Relaxed structures from a DFT study of Nb on Pt's site in free-standing monolayer 1T-PtS2

They can include metastable forms and reference structures, such as a clean host or a free molecule. Learned potentials proposed many of the starting structures, and made any amorphous part.

A slab (NbPt24S50, charge -1), relaxed in HSE06:
75
Lattice="17.6268 0 0 -8.8134 15.2653 0 0 0 18" pbc="T T F"
S 15.747 1.104 7.492
S 12.201 1.087 7.657
S 5.278 1.026 7.8
S 8.793 1.018 7.779
S 1.753 1.063 7.804
S 0.032 4.08 7.797
S 3.528 4.076 7.805
S 7.04 4.071 7.791
S 10.562 4.082 7.765
S 14.129 4.061 7.761
S -1.753 7.122 7.787
S 1.76 7.126 7.81
S 5.29 7.118 7.795
S 8.813 7.114 7.789
S 12.347 7.122 7.795
S -3.532 10.181 7.789
S 0 10.178 7.788
S 3.527 10.173 7.808
S 7.049 10.151 7.799
S 10.575 10.178 7.81
S -5.318 13.246 7.809
S -1.774 13.24 7.791
S 1.771 13.229 7.779
S 5.339 13.194 7.815
S 8.77 13.177 7.8
Pt 3.49 0.011 9.027
Pt 7.039 0.002 9.021
Pt 10.579 0.01 8.979
Pt -1.746 3.028 8.978
Pt 12.336 3.049 8.962
Pt 5.283 3.054 9.029
Pt 8.811 3.053 9.001
Pt -3.514 6.09 9.004
Pt 0.003 6.106 9.029
Pt 3.527 6.111 9.029
Pt 7.052 6.102 9.02
Pt 10.581 6.103 9.013
Pt 8.819 9.148 9.027
Pt -5.288 9.162 9.023
Pt -1.765 9.162 9.011
Pt 1.76 9.166 9.027
Pt 5.286 9.152 9.03
Pt -3.54 12.221 9.014
Pt -0.001 12.22 9.005
Pt 3.538 12.219 9.016
Pt 10.553 12.228 9.037
Pt 5.375 15.253 8.961
Nb 17.264 0.143 9.05
Pt 1.768 3.073 9.059
Pt 7.054 12.169 9.079
S 7.054 2.036 10.241
S 10.59 2.041 10.198
S 14.096 2.017 10.164
S -1.76 5.038 10.22
S 8.821 5.084 10.234
S 12.354 5.074 10.227
S -3.518 8.128 10.236
S -0.01 8.148 10.249
S 7.053 8.133 10.249
S -5.292 11.201 10.246
S -1.767 11.201 10.229
S 1.757 11.21 10.238
S -3.544 14.247 10.246
S 0.009 14.246 10.237
S -7.088 14.275 10.241
S 3.569 14.296 10.172
S 3.527 2.036 10.262
S 1.769 5.118 10.272
S 5.288 5.094 10.252
S 3.517 8.146 10.258
S 10.587 8.136 10.252
S 5.265 11.172 10.271
S 8.834 11.161 10.277
S 0.011 2.155 10.386
S 7.118 14.07 10.508

A slab (NbPt24S50, charge -2, net moment 1 μB), relaxed in r2SCAN+rVV10:
75
Lattice="17.6178 0 0 -8.8089 15.2574 0 0 0 18" pbc="T T F"
S 15.756 1.067 7.476
S 12.224 1.071 7.632
S 13.997 4.136 7.631
S 8.801 1.018 7.736
S 7.044 4.074 7.737
S 10.55 4.079 7.705
S -1.751 7.109 7.732
S 5.291 7.117 7.748
S 8.802 7.121 7.736
S 12.327 7.126 7.734
S -3.531 10.174 7.748
S 0.006 10.168 7.736
S -1.767 13.229 7.748
S 1.775 13.22 7.734
S 1.756 1.045 7.791
S 5.276 1.019 7.767
S 0.048 4.034 7.774
S 3.544 4.075 7.753
S 1.768 7.113 7.757
S 3.532 10.169 7.757
S 7.054 10.151 7.752
S 10.565 10.179 7.765
S -5.31 13.238 7.782
S 5.335 13.198 7.774
S 8.782 13.216 7.787
Pt 12.329 3.055 8.928
Pt 3.497 0.004 9.029
Pt 10.582 0.007 8.959
Pt -1.712 2.979 8.953
Pt 5.292 3.048 9.007
Pt 8.808 3.05 8.978
Pt 0.003 6.084 8.992
Pt 3.529 6.102 9.003
Pt 7.051 6.101 8.992
Pt 10.572 6.104 8.977
Pt 14.094 6.09 8.957
Pt -1.76 9.149 8.979
Pt -5.285 9.161 9
Pt 1.764 9.153 8.993
Pt 5.29 9.152 9.003
Pt 8.816 9.151 9.006
Pt -3.531 12.21 8.997
Pt 0.005 12.207 8.98
Pt 3.54 12.211 8.993
Pt 10.553 12.227 9.027
Pt 5.37 15.244 8.956
Pt -1.767 15.254 9.002
Nb 17.244 0.214 9.13
Pt 1.787 3.055 9.062
Pt 7.055 12.188 9.061
S 14.094 2.032 10.145
S 7.055 2.024 10.247
S 10.589 2.034 10.204
S -1.779 5.028 10.18
S 5.293 5.087 10.246
S 8.818 5.081 10.223
S 12.344 5.071 10.203
S -3.506 8.121 10.233
S -0.006 8.132 10.23
S 3.519 8.14 10.249
S 7.05 8.131 10.246
S 10.583 8.138 10.246
S -1.756 11.185 10.225
S 1.762 11.195 10.231
S 0.022 14.233 10.234
S 3.563 14.281 10.182
S 3.557 2.027 10.284
S 1.772 5.106 10.263
S -5.281 11.2 10.259
S 5.273 11.171 10.262
S 8.832 11.164 10.281
S -3.531 14.23 10.26
S -7.087 14.262 10.262
S 0.141 2.069 10.513
S 7.093 14.105 10.524

A slab (NbPt24S50, charge -2, net moment 3 μB), relaxed in r2SCAN+rVV10:
75
Lattice="17.6178 0 0 -8.8089 15.2574 0 0 0 18" pbc="T T F"
S 12.232 1.08 7.44
S 15.808 1.075 7.436
S 7.053 10.049 7.438
S 8.837 13.15 7.435
S 5.254 1.011 7.539
S 8.796 1.019 7.51
S 3.505 4.041 7.539
S 0.013 4.071 7.532
S 7.021 4.051 7.524
S 10.545 4.069 7.498
S 14.086 4.085 7.51
S -1.757 7.123 7.513
S 1.77 7.116 7.521
S 5.283 7.104 7.509
S 8.799 7.094 7.497
S 12.326 7.114 7.51
S -3.516 10.171 7.513
S 0.014 10.178 7.508
S 3.546 10.185 7.514
S 10.583 10.153 7.508
S -5.274 13.23 7.531
S -1.759 13.228 7.522
S 1.787 13.233 7.515
S 1.699 0.978 7.589
S 5.359 13.264 7.577
Pt 10.577 0.012 8.748
Pt 12.321 3.06 8.742
Pt 8.813 9.137 8.74
Pt 5.301 9.15 8.746
Pt 14.169 0.014 8.808
Pt 1.731 3.024 8.799
Pt 5.262 3.036 8.786
Pt 8.796 3.047 8.759
Pt -1.772 3.074 8.76
Pt -3.522 6.109 8.76
Pt 0.003 6.105 8.768
Pt 3.516 6.091 8.771
Pt 7.039 6.091 8.758
Pt 10.566 6.098 8.758
Pt -5.277 9.149 8.759
Pt -1.749 9.159 8.757
Pt 1.779 9.164 8.754
Pt -7.03 12.183 8.759
Pt -3.519 12.203 8.768
Pt 0.019 12.213 8.755
Pt 3.559 12.224 8.763
Pt 7.099 12.26 8.806
Pt -5.323 15.24 8.799
Pt -1.774 15.253 8.772
Nb 8.411 15.025 8.935
S 3.496 2.016 10.036
S 7.04 2.023 10.018
S 10.568 2.041 9.993
S 14.071 2.061 9.999
S -1.764 5.118 10.023
S 1.748 5.089 10.029
S 5.274 5.082 10.017
S 8.806 5.082 10.002
S 12.341 5.089 10.009
S -3.507 8.144 10.009
S 3.531 8.15 10.008
S 7.054 8.128 9.991
S 10.579 8.14 10.008
S 0.013 8.151 10.004
S -5.257 11.167 10.022
S -1.741 11.189 10.005
S 1.779 11.196 10
S 5.33 11.182 9.984
S 8.823 11.152 9.996
S -3.526 14.223 10.03
S 0.016 14.237 10.009
S 3.541 14.278 9.986
S -0.046 2.071 10.065
S -7.036 14.177 10.064
S 7.007 14.216 10.565

A slab (NbPt24S50, charge -2, net moment 3 μB), relaxed in r2SCAN+rVV10:
75
Lattice="17.6178 0 0 -8.8089 15.2574 0 0 0 18" pbc="T T F"
S 1.866 1.077 7.68
S 15.75 1.077 7.679
S 8.808 13.103 7.68
S 5.302 1.021 7.801
S 8.81 1.025 7.805
S 12.317 1.021 7.804
S 0 4.09 7.783
S 3.536 4.08 7.801
S 7.056 4.073 7.804
S 10.563 4.073 7.805
S 14.083 4.08 7.804
S -1.766 7.121 7.806
S 1.766 7.12 7.804
S 5.292 7.116 7.804
S 8.809 7.111 7.805
S 12.326 7.116 7.805
S -3.525 10.167 7.805
S 0 10.171 7.813
S 3.525 10.167 7.804
S 7.043 10.155 7.802
S 10.575 10.156 7.803
S -5.266 13.212 7.783
S -1.759 13.226 7.805
S 1.759 13.226 7.805
S 5.265 13.212 7.783
Nb 17.614 0.002 8.841
Pt 3.539 -0.001 9.03
Pt -1.768 3.065 9.031
Pt 1.769 3.065 9.03
Pt 5.284 3.051 9.046
Pt 12.334 3.05 9.048
Pt 8.809 9.156 9.047
Pt -7.038 12.194 9.03
Pt 7.039 12.193 9.03
Pt 5.27 15.256 9.031
Pt 8.809 3.051 9.056
Pt -3.523 6.105 9.054
Pt 0 6.105 9.051
Pt 3.523 6.105 9.053
Pt 7.047 6.103 9.056
Pt 10.571 6.103 9.057
Pt -5.283 9.153 9.054
Pt -1.761 9.154 9.057
Pt 1.761 9.154 9.056
Pt 5.282 9.153 9.053
Pt -3.521 12.204 9.051
Pt 0 12.205 9.056
Pt 3.521 12.204 9.051
Pt -1.759 15.256 9.053
Pt 1.76 15.255 9.054
S 3.525 2.034 10.286
S 7.046 2.031 10.299
S 10.572 2.031 10.301
S 14.094 2.034 10.288
S 0.001 2.114 10.321
S -1.758 5.114 10.307
S 1.759 5.112 10.305
S 5.282 5.086 10.299
S 8.809 5.086 10.304
S 12.336 5.086 10.301
S -3.517 8.141 10.306
S 0 8.146 10.312
S 3.516 8.141 10.304
S 7.045 8.14 10.299
S 10.573 8.14 10.3
S -5.259 11.178 10.306
S -1.754 11.184 10.312
S 1.753 11.183 10.312
S 5.26 11.177 10.305
S 8.81 11.188 10.286
S -6.979 14.202 10.319
S -3.502 14.224 10.305
S 0 14.232 10.305
S 3.5 14.222 10.307
S 6.978 14.2 10.321

A slab (NbPt24S50, charge -2, net moment 3 μB), relaxed in r2SCAN+rVV10:
75
Lattice="17.6178 0 0 -8.8089 15.2574 0 0 0 18" pbc="T T F"
S 15.821 1.039 7.435
S 1.775 1.076 7.937
S 8.765 13.183 7.937
S 5.285 1.031 7.972
S 8.826 1.017 7.992
S 12.352 0.976 8.014
S 0.016 4.102 8.002
S 3.554 4.088 7.978
S 7.069 4.065 7.996
S 10.589 4.059 8
S 14.14 4.073 8.014
S -1.754 7.127 8.008
S 1.772 7.115 7.991
S 5.303 7.11 7.991
S 8.823 7.104 7.996
S 12.341 7.105 7.992
S 7.046 10.136 7.977
S -3.533 10.173 7.984
S -0.001 10.173 7.998
S 3.533 10.166 7.991
S 10.559 10.165 7.972
S -5.311 13.238 7.967
S -1.768 13.231 7.984
S 1.76 13.214 8.008
S 5.264 13.193 8.002
Nb 17.222 0.229 9.067
Pt 3.488 0.014 9.203
Pt 7.037 0.002 9.231
Pt -1.708 2.994 9.192
Pt 8.829 3.042 9.246
Pt 12.369 3.031 9.236
Pt 1.78 3.072 9.241
Pt 5.292 3.051 9.233
Pt 3.533 6.106 9.24
Pt 7.061 6.095 9.244
Pt 10.589 6.091 9.246
Pt 5.288 9.145 9.24
Pt 8.813 9.15 9.233
Pt -5.292 9.163 9.231
Pt -1.769 9.164 9.243
Pt 1.759 9.156 9.243
Pt -3.545 12.218 9.216
Pt -0.011 12.208 9.242
Pt 7.039 12.181 9.24
Pt 10.541 12.23 9.203
Pt 5.362 15.24 9.192
Pt -3.506 6.104 9.253
Pt 0.006 6.117 9.258
Pt 3.514 12.195 9.258
Pt 1.77 15.243 9.253
S 14.17 1.991 10.422
S -7.108 14.276 10.413
S 3.536 2.025 10.47
S 7.051 2.026 10.48
S 10.598 2.022 10.485
S 1.775 5.102 10.491
S 5.294 5.084 10.488
S 8.825 5.077 10.493
S 12.357 5.069 10.485
S -3.524 8.15 10.492
S 3.518 8.141 10.49
S 7.053 8.131 10.487
S 10.58 8.138 10.48
S -0.008 8.16 10.503
S -5.302 11.213 10.464
S -1.786 11.203 10.478
S 1.739 11.185 10.503
S 5.279 11.17 10.49
S 8.823 11.183 10.47
S -3.553 14.244 10.464
S -0.011 14.235 10.492
S 0.029 2.106 10.565
S -1.754 5.204 10.56
S 3.425 14.175 10.561
S 7 14.18 10.564

A slab (NbPt24S50, charge +2, net moment 1 μB), relaxed in HSE06:
75
Lattice="17.6268 0 0 -8.8134 15.2653 0 0 0 18" pbc="T T F"
S 15.668 1.048 7.481
S 7.045 4.077 7.746
S 10.586 4.08 7.733
S 8.789 13.254 7.687
S 5.3 0.998 7.778
S 8.825 1.003 7.764
S 12.351 0.99 7.757
S 0.017 4.033 7.789
S 3.492 4.042 7.798
S 14.136 4.057 7.757
S -1.744 7.114 7.801
S 1.749 7.114 7.809
S 5.275 7.144 7.772
S 12.373 7.137 7.777
S 8.816 7.157 7.75
S -3.505 10.183 7.799
S 0.004 10.167 7.822
S 3.511 10.191 7.81
S 10.594 10.206 7.759
S 7.051 10.263 7.79
S -5.256 13.241 7.754
S -1.743 13.214 7.797
S 1.764 13.208 7.807
S 5.262 13.222 7.777
S 1.678 0.96 7.893
Pt 3.551 0.001 8.999
Pt 7.072 0 9.002
Pt 10.58 0 9
Pt 14.09 -0.001 8.998
Pt 1.762 3.017 9.048
Pt 15.864 2.999 8.98
Pt 5.301 3.05 8.988
Pt 8.819 3.062 8.964
Pt 12.335 3.054 8.961
Pt -3.514 6.087 9.002
Pt 0.005 6.077 9.027
Pt 3.529 6.095 9.007
Pt 7.056 6.119 8.973
Pt 10.58 6.118 8.967
Pt -1.759 9.147 9.031
Pt 1.765 9.147 9.037
Pt -5.285 9.171 8.999
Pt 5.298 9.177 9.002
Pt 8.818 9.188 8.978
Pt -7.053 12.249 8.955
Pt -3.514 12.216 9.015
Pt 0.004 12.203 9.039
Pt 3.521 12.21 9.04
Pt 7.049 12.265 9.024
Nb 8.274 15.263 9.001
S -7.136 14.309 10.108
S 3.559 2.024 10.248
S 14.077 2.038 10.222
S 7.072 2.052 10.206
S 10.578 2.056 10.195
S -1.762 5 10.214
S 1.781 5.059 10.246
S 5.31 5.083 10.206
S 8.819 5.097 10.182
S 12.325 5.072 10.193
S -3.539 8.121 10.233
S 3.558 8.129 10.228
S 7.069 8.152 10.204
S 10.562 8.151 10.196
S -5.322 11.226 10.207
S 5.32 11.207 10.248
S 8.83 11.232 10.216
S -3.515 14.268 10.225
S 0.012 14.262 10.239
S 3.538 14.275 10.242
S -0.019 2.007 10.315
S 0.002 8.109 10.254
S -1.77 11.19 10.257
S 1.771 11.186 10.27
S 6.849 14.216 10.519

A slab (NbPt24S50, charge +1), relaxed in HSE06:
75
Lattice="17.6268 0 0 -8.8134 15.2653 0 0 0 18" pbc="T T F"
S 15.734 1.091 7.528
S 1.72 1.013 7.802
S 5.274 1.005 7.819
S 8.823 0.999 7.824
S 12.376 0.99 7.815
S 3.484 4.043 7.827
S 0.01 4.065 7.821
S 7.045 4.063 7.801
S 10.589 4.064 7.798
S 14.145 4.052 7.815
S -1.755 7.122 7.836
S 1.743 7.125 7.834
S 5.278 7.131 7.803
S 8.818 7.134 7.8
S 12.361 7.125 7.824
S -3.524 10.183 7.836
S -0.005 10.18 7.845
S 3.515 10.195 7.834
S 7.055 10.229 7.828
S 10.581 10.195 7.819
S -5.306 13.24 7.826
S -1.768 13.227 7.837
S 1.767 13.225 7.836
S 5.297 13.225 7.821
S 8.799 13.268 7.798
Pt 3.485 0.006 9.042
Pt 7.04 0.001 9.048
Pt 10.592 0 9.048
Pt 14.145 0.002 9.037
Pt 5.28 3.049 9.031
Pt 12.349 3.047 9.023
Pt 15.884 3.013 9.035
Pt 8.814 3.051 9.025
Pt -3.516 6.092 9.047
Pt 3.521 6.099 9.034
Pt 7.05 6.107 9.019
Pt 10.578 6.106 9.025
Pt -5.293 9.167 9.048
Pt 5.293 9.169 9.034
Pt 8.814 9.169 9.031
Pt 10.552 12.243 9.041
Nb 17.278 0.191 9.065
Pt 1.755 3.045 9.07
Pt 0 6.098 9.062
Pt -1.767 9.16 9.062
Pt 1.762 9.16 9.059
Pt -3.54 12.221 9.054
Pt -0.003 12.216 9.062
Pt 3.532 12.217 9.062
Pt 7.055 12.226 9.07
S 5.291 5.09 10.248
S 8.811 5.09 10.239
S 7.052 8.139 10.248
S 3.522 2.034 10.274
S 7.047 2.049 10.252
S 10.587 2.049 10.251
S 14.104 2.034 10.272
S -1.759 5.027 10.264
S 1.774 5.083 10.283
S 12.333 5.072 10.251
S -3.534 8.126 10.273
S 0.001 8.133 10.285
S 3.543 8.133 10.255
S 10.563 8.139 10.252
S -5.317 11.209 10.266
S -1.774 11.201 10.282
S 1.77 11.199 10.286
S 5.3 11.19 10.283
S 8.814 11.199 10.274
S -7.119 14.286 10.26
S -3.553 14.266 10.266
S 0.008 14.263 10.273
S 3.578 14.276 10.265
S -0.003 2.113 10.463
S 6.975 14.212 10.472

A slab (NbPt24S50, charge +1), relaxed in HSE06:
75
Lattice="17.6268 0 0 -8.8134 15.2653 0 0 0 18" pbc="T T F"
S 15.718 1.05 7.495
S 8.823 13.228 7.684
S 1.684 1.013 7.788
S 5.252 1.005 7.784
S 8.807 1.001 7.777
S 12.363 0.987 7.771
S 0.004 4.058 7.777
S 3.488 4.06 7.787
S 7.033 4.068 7.764
S 10.577 4.064 7.756
S 14.129 4.051 7.767
S -1.762 7.118 7.795
S 1.741 7.128 7.798
S 5.276 7.146 7.771
S 8.811 7.137 7.76
S 12.358 7.119 7.785
S -3.526 10.173 7.795
S -0.01 10.176 7.808
S 3.511 10.199 7.797
S 10.585 10.176 7.762
S 7.055 10.254 7.791
S -5.302 13.236 7.775
S -1.776 13.221 7.795
S 1.759 13.219 7.797
S 5.282 13.23 7.777
Pt 3.464 0 9.002
Pt 7.026 0 9.003
Pt 10.575 0 9.002
Pt 14.122 0 9
Nb 17.211 -0.001 8.998
Pt 1.748 3.043 9.026
Pt 5.269 3.049 8.995
Pt 12.337 3.045 8.979
Pt 15.875 3.005 8.98
Pt 8.802 3.052 8.983
Pt -0.003 6.093 9.019
Pt 3.519 6.107 8.999
Pt 7.043 6.112 8.982
Pt 10.571 6.104 8.983
Pt 14.107 6.083 9.007
Pt -1.77 9.154 9.024
Pt 1.758 9.161 9.023
Pt 5.294 9.182 8.998
Pt 8.81 9.172 8.986
Pt 12.333 9.158 9.007
Pt -3.544 12.215 9.011
Pt -0.012 12.213 9.023
Pt 3.524 12.221 9.025
Pt 10.563 12.222 8.978
Pt 7.062 12.261 9.022
S 3.509 2.029 10.23
S 7.038 2.043 10.212
S 10.573 2.046 10.207
S 14.095 2.035 10.225
S -1.759 5.01 10.213
S 1.771 5.089 10.243
S 5.287 5.092 10.211
S 8.803 5.089 10.199
S 12.325 5.066 10.208
S -3.537 8.119 10.236
S -0.002 8.128 10.246
S 3.545 8.146 10.221
S 7.052 8.149 10.211
S 10.554 8.137 10.208
S -5.326 11.206 10.219
S -1.78 11.197 10.243
S 1.765 11.202 10.25
S 5.317 11.216 10.236
S 8.817 11.207 10.226
S -7.132 14.253 10.214
S -3.561 14.26 10.223
S -0.006 14.264 10.229
S 3.551 14.278 10.231
S 0.008 2.035 10.315
S 6.906 14.217 10.505

A slab (NbPt24S50, net moment 1 μB), relaxed in HSE06:
75
Lattice="17.6268 0 0 -8.8134 15.2653 0 0 0 18" pbc="T T F"
S 15.703 1.113 7.552
S 1.776 1.083 7.847
S 8.766 13.189 7.847
S 5.292 1.018 7.882
S 8.827 1.005 7.887
S 12.364 0.996 7.857
S 0.03 4.086 7.871
S 3.539 4.079 7.875
S 7.066 4.064 7.874
S 10.592 4.064 7.867
S 14.134 4.064 7.857
S -1.755 7.126 7.884
S 1.76 7.132 7.893
S 5.299 7.12 7.868
S 8.829 7.118 7.874
S 12.359 7.122 7.887
S -3.529 10.182 7.886
S -0.004 10.181 7.891
S 3.519 10.179 7.893
S 7.052 10.165 7.875
S 10.58 10.177 7.882
S -5.311 13.245 7.88
S -1.767 13.234 7.886
S 1.767 13.225 7.884
S 5.293 13.2 7.871
Nb 17.312 0.184 9.03
Pt 3.494 0.016 9.094
Pt 7.047 0.002 9.109
Pt -1.731 3.027 9.06
Pt 8.827 3.048 9.099
Pt 12.361 3.043 9.078
Pt 1.782 3.082 9.123
Pt 5.296 3.055 9.101
Pt -3.509 6.092 9.102
Pt 0.008 6.108 9.113
Pt 3.535 6.112 9.102
Pt 7.062 6.102 9.095
Pt 10.59 6.101 9.099
Pt -5.289 9.165 9.109
Pt -1.766 9.163 9.111
Pt 1.761 9.163 9.118
Pt 5.29 9.151 9.102
Pt 8.818 9.155 9.101
Pt -3.541 12.224 9.102
Pt -0.003 12.217 9.111
Pt 3.53 12.208 9.114
Pt 7.038 12.185 9.123
Pt 10.549 12.235 9.094
Pt 1.786 15.262 9.102
Pt 5.329 15.255 9.061
S 3.534 2.044 10.329
S 7.06 2.04 10.326
S 10.605 2.038 10.315
S 14.131 2.021 10.295
S -1.746 5.029 10.308
S 1.78 5.117 10.347
S 5.298 5.094 10.322
S 8.825 5.084 10.319
S 12.353 5.066 10.315
S -3.522 8.129 10.331
S -0.004 8.143 10.341
S 3.528 8.142 10.335
S 7.053 8.134 10.322
S 10.579 8.135 10.326
S -5.308 11.211 10.321
S -1.773 11.203 10.329
S 1.762 11.201 10.341
S 5.274 11.168 10.347
S 8.813 11.187 10.329
S -7.107 14.283 10.296
S -3.547 14.261 10.321
S 0.015 14.255 10.331
S 3.587 14.267 10.308
S 0.032 2.147 10.448
S 6.972 14.167 10.448

A slab (NbPt24S50, net moment 1 μB), relaxed in HSE06:
75
Lattice="17.6268 0 0 -8.8134 15.2653 0 0 0 18" pbc="T T F"
S 15.779 1.101 7.553
S 8.838 13.122 7.552
S 1.697 0.985 7.705
S 5.258 1.008 7.679
S 8.82 1.014 7.668
S 12.393 1.002 7.691
S -0.009 4.082 7.672
S 3.497 4.058 7.679
S 7.032 4.066 7.67
S 10.567 4.068 7.659
S 14.08 4.1 7.653
S -1.768 7.135 7.679
S 1.757 7.134 7.674
S 5.283 7.14 7.668
S 8.801 7.126 7.659
S 12.334 7.127 7.665
S -3.524 10.175 7.679
S 0.004 10.185 7.681
S 3.532 10.203 7.685
S 7.059 10.24 7.691
S 10.586 10.152 7.653
S -5.287 13.225 7.672
S -1.761 13.229 7.674
S 1.783 13.231 7.684
S 5.309 13.248 7.705
Pt 7.039 0.002 8.891
Pt 10.591 0.007 8.898
Pt 14.134 0.014 8.939
Pt 1.727 3.034 8.906
Pt 5.264 3.045 8.898
Pt 8.802 3.052 8.889
Pt 12.335 3.061 8.886
Pt 15.843 3.084 8.877
Pt -3.532 6.118 8.898
Pt -0.004 6.113 8.9
Pt 3.516 6.104 8.891
Pt 7.039 6.106 8.889
Pt 10.566 6.106 8.882
Pt -5.286 9.156 8.898
Pt -1.759 9.167 8.905
Pt 1.768 9.168 8.901
Pt 5.297 9.177 8.898
Pt 8.814 9.161 8.886
Pt -3.526 12.214 8.899
Pt 0.006 12.221 8.901
Pt 3.539 12.226 8.921
Pt 7.074 12.242 8.939
Pt 10.587 12.187 8.877
Pt -5.327 15.253 8.906
Nb 8.491 15.083 8.971
S 3.495 2.023 10.12
S 7.038 2.035 10.114
S 10.572 2.043 10.115
S 14.098 2.069 10.129
S -1.769 5.104 10.126
S 1.758 5.091 10.118
S 5.277 5.086 10.114
S 8.802 5.087 10.109
S 12.324 5.089 10.107
S -3.522 8.149 10.132
S 3.538 8.147 10.113
S 7.051 8.143 10.115
S 10.565 8.137 10.107
S 0.008 8.151 10.126
S -5.283 11.19 10.125
S -1.756 11.205 10.126
S 1.771 11.205 10.133
S 5.313 11.205 10.142
S 8.835 11.183 10.129
S -3.53 14.251 10.118
S 0.006 14.264 10.113
S 3.542 14.273 10.142
S -0.056 2.079 10.153
S -7.045 14.186 10.154
S 6.88 14.155 10.448

A slab (NbPt24S50, charge -1, net moment 2 μB), relaxed in HSE06:
75
Lattice="17.6268 0 0 -8.8134 15.2653 0 0 0 18" pbc="T T F"
S 15.67 1.094 7.564
S 1.773 1.087 7.818
S 3.563 4.092 7.838
S 0.154 4.169 7.76
S 5.315 7.129 7.846
S 8.764 13.191 7.834
S 5.291 1.024 7.857
S 8.824 1.008 7.875
S 12.352 0.997 7.871
S 14.118 4.04 7.88
S 7.067 4.075 7.853
S 10.587 4.071 7.859
S -1.757 7.123 7.858
S 1.781 7.147 7.853
S 8.834 7.121 7.866
S 12.349 7.118 7.872
S -3.535 10.18 7.855
S 0.002 10.183 7.863
S 3.531 10.177 7.864
S 7.058 10.165 7.861
S 10.576 10.177 7.865
S -5.318 13.245 7.852
S -1.771 13.235 7.856
S 1.766 13.226 7.87
S 5.292 13.194 7.856
Nb 17.296 0.204 9.02
Pt -1.732 3.014 9.04
Pt 3.489 0.019 9.066
Pt 7.041 0.001 9.087
Pt 8.821 3.048 9.089
Pt 12.347 3.034 9.093
Pt 1.795 3.096 9.078
Pt 5.3 3.058 9.079
Pt -3.505 6.089 9.086
Pt 0.023 6.118 9.069
Pt 3.544 6.12 9.07
Pt 7.066 6.106 9.082
Pt 10.592 6.1 9.095
Pt -5.288 9.164 9.089
Pt -1.766 9.163 9.079
Pt 1.765 9.17 9.092
Pt 5.294 9.155 9.085
Pt 8.821 9.158 9.092
Pt -3.545 12.224 9.072
Pt -0.008 12.216 9.087
Pt 3.524 12.204 9.098
Pt 7.037 12.189 9.111
Pt 10.547 12.238 9.075
Pt 5.308 15.249 9.071
Pt 1.775 15.258 9.099
S 3.536 2.04 10.305
S 7.055 2.031 10.315
S 10.579 2.028 10.32
S -1.717 5.061 10.271
S 1.789 5.125 10.301
S 5.298 5.095 10.3
S 8.823 5.081 10.312
S 12.359 5.069 10.311
S -3.516 8.137 10.307
S 3.527 8.148 10.31
S 7.055 8.138 10.313
S 10.585 8.14 10.318
S -0.007 8.155 10.316
S -5.303 11.212 10.299
S -1.78 11.203 10.3
S 1.749 11.207 10.328
S 5.27 11.171 10.331
S 8.817 11.192 10.317
S -0.003 14.247 10.317
S -7.103 14.284 10.274
S -3.553 14.258 10.293
S 3.566 14.253 10.309
S 13.997 1.944 10.383
S 0.043 2.178 10.391
S 6.969 14.168 10.436

A slab (NbPt24S50, net moment 1 μB), relaxed in HSE06:
75
Lattice="17.6268 0 0 -8.8134 15.2653 0 0 0 18" pbc="T T F"
S 15.728 0.822 7.443
S 8.842 13.194 7.788
S 1.695 1.035 7.88
S 5.262 1.018 7.882
S 8.816 1.013 7.88
S 12.371 1.005 7.872
S 3.491 4.07 7.916
S 7.042 4.075 7.888
S 10.593 4.071 7.892
S -1.757 7.129 7.949
S 1.755 7.126 7.922
S 5.284 7.135 7.901
S 8.819 7.126 7.894
S 12.353 7.114 7.909
S -3.523 10.174 7.907
S -0.001 10.177 7.918
S 3.525 10.188 7.903
S 7.062 10.227 7.9
S 10.583 10.161 7.871
S -5.303 13.233 7.869
S -1.769 13.23 7.886
S 1.769 13.219 7.891
S 5.282 13.192 7.859
S -0.015 4.083 7.962
S 14.165 4.073 7.957
Nb 17.193 0.04 9.029
Pt 3.465 0.004 9.091
Pt 7.032 0.005 9.1
Pt 10.586 0.003 9.097
Pt 12.359 3.045 9.113
Pt 15.889 2.987 9.149
Pt 5.274 3.051 9.112
Pt 8.813 3.052 9.103
Pt 3.522 6.106 9.134
Pt 7.05 6.108 9.117
Pt 10.583 6.102 9.123
Pt -5.288 9.163 9.124
Pt 1.765 9.168 9.139
Pt 5.299 9.176 9.117
Pt 8.818 9.165 9.109
Pt -3.54 12.224 9.108
Pt -0.005 12.222 9.121
Pt 3.529 12.214 9.125
Pt 7.067 12.243 9.113
Pt 10.568 12.217 9.081
Pt 5.314 15.241 9.072
Pt 1.749 3.048 9.153
Pt -3.511 6.111 9.168
Pt -0.003 6.119 9.179
Pt -1.764 9.172 9.151
S 3.52 2.016 10.339
S 7.044 2.038 10.322
S 10.578 2.033 10.321
S 14.113 1.984 10.32
S 5.292 5.084 10.344
S 8.81 5.081 10.334
S 7.056 8.147 10.341
S 10.567 8.144 10.336
S 3.545 8.154 10.346
S -5.306 11.214 10.332
S -1.774 11.225 10.35
S 5.318 11.215 10.34
S 8.824 11.209 10.33
S -7.127 14.251 10.294
S -3.559 14.267 10.313
S 0.001 14.269 10.324
S 3.559 14.279 10.321
S 0.013 2.012 10.431
S 1.774 5.09 10.381
S 12.337 5.067 10.351
S -3.535 8.163 10.374
S 0.009 8.17 10.382
S 1.762 11.214 10.36
S -1.76 5.226 10.474
S 6.917 14.213 10.557
